[scalar-relativistic Hartree-Fock] palladium–iridium neutral-atom pair in isolation, b = 0 trajectory on the lowest electronic state found, as a function of relative translational energy (remark: not checked against measurements; lacks spin-orbit coupling, which matters here): distance of closest approach (at 1 eV) = 2.142 Å, distance of closest approach (at 3 eV) = 1.977 Å, distance of closest approach (at 10 eV) = 1.720 Å, distance of closest approach (at 30 eV) = 1.469 Å, distance of closest approach (at 100 eV) = 1.199 Å
[scalar-relativistic r2SCAN] gallium–technetium neutral-atom pair in isolation, b = 0 trajectory on the lowest electronic state found, as a function of relative translational energy (remark: not checked against measurements; r2SCAN's free Tc atom has a configuration that isn't the lowest in CCSD(T)): distance of closest approach (at 1 eV) = 1.825 Å, distance of closest approach (at 3 eV) = 1.736 Å, distance of closest approach (at 10 eV) = 1.566 Å, distance of closest approach (at 30 eV) = 1.347 Å, distance of closest approach (at 100 eV) = 1.077 Å
[scalar-relativistic CCSD(T)] krypton–bismuth neutral-atom pair in isolation, b = 0 trajectory on the lowest electronic state found, as a function of relative translational energy (remark: not checked against measurements; lacks spin-orbit coupling, which matters here): distance of closest approach (at 1 eV) = 2.833 Å, distance of closest approach (at 3 eV) = 2.360 Å, distance of closest approach (at 10 eV) = 1.933 Å, distance of closest approach (at 30 eV) = 1.605 Å, distance of closest approach (at 100 eV) = 1.264 Å
[scalar-relativistic r2SCAN] an isolated pair of neutral Na and V atoms, lowest electronic state found, head-on collision, by centre-of-mass energy (remark: not checked against measurements; r2SCAN's free V atom has a configuration that isn't the lowest in CCSD(T)): distance of closest approach (at 1 eV) = 2.005 Å, distance of closest approach (at 3 eV) = 1.735 Å, distance of closest approach (at 10 eV) = 1.404 Å, distance of closest approach (at 30 eV) = 1.149 Å, distance of closest approach (at 100 eV) = 0.862 Å, distance of closest approach (at 300 eV) = 0.607 Å
[scalar-relativistic Hartree-Fock] hafnium–iridium neutral-atom pair in isolation, b = 0 trajectory on the lowest electronic state found, as a function of relative translational energy (remark: not checked against measurements): distance of closest approach (at 300 eV) = 0.983 Å, distance of closest approach (at 1000 eV) = 0.759 Å, distance of closest approach (at 3000 eV) = 0.578 Å
[scalar-relativistic r2SCAN] an isolated pair of neutral Mn and Au atoms, lowest electronic state found, head-on collision, by centre-of-mass energy (remark: not checked against measurements): distance of closest approach (at 1000 eV) = 0.649 Å, distance of closest approach (at 3000 eV) = 0.4699 Å
[scalar-relativistic r2SCAN] silicon–zinc neutral-atom pair in isolation, b = 0 trajectory on the lowest electronic state found, as a function of relative translational energy (remark: not checked against measurements): distance of closest approach (at 1 eV) = 1.786 Å, distance of closest approach (at 3 eV) = 1.653 Å, distance of closest approach (at 10 eV) = 1.425 Å, distance of closest approach (at 30 eV) = 1.166 Å, distance of closest approach (at 100 eV) = 0.894 Å, distance of closest approach (at 300 eV) = 0.686 Å
[scalar-relativistic r2SCAN] an isolated pair of neutral H and Pd atoms, lowest electronic state found, head-on collision, by centre-of-mass energy (remark: not checked against measurements): distance of closest approach (at 1 eV) = 1.072 Å, distance of closest approach (at 3 eV) = 1.004 Å, distance of closest approach (at 10 eV) = 0.868 Å, distance of closest approach (at 30 eV) = 0.699 Å, distance of closest approach (at 100 eV) = 0.507 Å, distance of closest approach (at 300 eV) = 0.3446 Å
[scalar-relativistic PBE0] magnesium–zinc neutral-atom pair in isolation, b = 0 trajectory on the lowest electronic state found, as a function of relative translational energy (remark: not checked against measurements): distance of closest approach (at 1 eV) = 2.249 Å, distance of closest approach (at 3 eV) = 1.914 Å, distance of closest approach (at 10 eV) = 1.500 Å, distance of closest approach (at 30 eV) = 1.165 Å, distance of closest approach (at 100 eV) = 0.886 Å, distance of closest approach (at 300 eV) = 0.666 Å
[scalar-relativistic Hartree-Fock] lithium–germanium neutral-atom pair in isolation, b = 0 trajectory on the lowest electronic state found, as a function of relative translational energy (remark: not checked against measurements): distance of closest approach (at 1 eV) = 1.721 Å, distance of closest approach (at 3 eV) = 1.554 Å, distance of closest approach (at 10 eV) = 1.242 Å, distance of closest approach (at 30 eV) = 0.923 Å, distance of closest approach (at 100 eV) = 0.658 Å, distance of closest approach (at 300 eV) = 0.4516 Å
[scalar-relativistic ωB97M-V] titanium–rubidium neutral-atom pair in isolation, b = 0 trajectory on the lowest electronic state found, as a function of relative translational energy (remark: not checked against measurements): distance of closest approach (at 1000 eV) = 0.560 Å, distance of closest approach (at 3000 eV) = 0.3867 Å
[scalar-relativistic Hartree-Fock] antimony–gold neutral-atom pair in isolation, b = 0 trajectory on the lowest electronic state found, as a function of relative translational energy (remark: not checked against measurements): distance of closest approach (at 1000 eV) = 0.769 Å, distance of closest approach (at 3000 eV) = 0.565 Å
[scalar-relativistic Hartree-Fock] zinc–antimony neutral-atom pair in isolation, b = 0 trajectory on the lowest electronic state found, as a function of relative translational energy (remark: not checked against measurements): distance of closest approach (at 1000 eV) = 0.636 Å, distance of closest approach (at 3000 eV) = 0.4575 Å
[scalar-relativistic CCSD(T)] an isolated pair of neutral Be and Ni atoms, lowest electronic state found, head-on collision, by centre-of-mass energy (remark: not checked against measurements): distance of closest approach (at 1 eV) = 1.372 Å, distance of closest approach (at 3 eV) = 1.260 Å, distance of closest approach (at 10 eV) = 1.068 Å, distance of closest approach (at 30 eV) = 0.866 Å, distance of closest approach (at 100 eV) = 0.654 Å, distance of closest approach (at 300 eV) = 0.466 Å
[scalar-relativistic Hartree-Fock] an isolated pair of neutral Ni and Ba atoms, lowest electronic state found, head-on collision, by centre-of-mass energy (remark: not checked against measurements): distance of closest approach (at 10 eV) = 1.691 Å, distance of closest approach (at 30 eV) = 1.373 Å, distance of closest approach (at 100 eV) = 1.094 Å, distance of closest approach (at 300 eV) = 0.870 Å, distance of closest approach (at 1000 eV) = 0.637 Å, distance of closest approach (at 3000 eV) = 0.456 Å
[scalar-relativistic Hartree-Fock] an isolated pair of neutral Ne and Mn atoms, lowest electronic state found, head-on collision, by centre-of-mass energy (remark: not checked against measurements): distance of closest approach (at 1 eV) = 2.098 Å, distance of closest approach (at 3 eV) = 1.692 Å, distance of closest approach (at 10 eV) = 1.378 Å, distance of closest approach (at 30 eV) = 1.128 Å, distance of closest approach (at 100 eV) = 0.831 Å, distance of closest approach (at 300 eV) = 0.589 Å